DFT results

We ran HSE06 on substitutional Mn on the Si site in zinc-blende GeSi [F-43m] (remark: a charge may not be stable; this method missed its lab check) and found that its lowest stable charge is -2 e.

When La–Al co-doped polar o-phase ZrO₂ (Pca2_1) with La on 3.12% and Al on 3.12% of cation sites, compensated by vacancies on 1.56% of O sites (zero external stress, random alloy modelled by one Zr₃₀LaAlO₆₃ SQS) is calculated with r²SCAN+rVV10, the mean static permittivity (at fixed strain) is 25.2, the static permittivity along the long axis a (at fixed strain) is 22.2, the static permittivity along b (at fixed strain) is 25.7 and the static permittivity along the polar axis c (at fixed strain) is 27.8.